Compound  Functional  d(Al–C) of the new bond in the first product [angstrom]  BO_Mayer(Al–C) of the new bond in product 1  Charge on Al in the first product from Hirshfeld population analysis [e]  Newly formed Zn–Cl bond distance in product 2 [angstrom]  MBO of the newly formed Zn–Cl bond in product 2  q_Hirshfeld(Zn) in product 2 [e]
exchange reaction Al(C2H5)Cl2(g) + Zn(C2H5)2(g) → Al(C2H5)2Cl(g) + Zn(C2H5)Cl(g)  ωB97X-D3(BJ)  1.95  1.06  0.56  2.11  1.02  0.50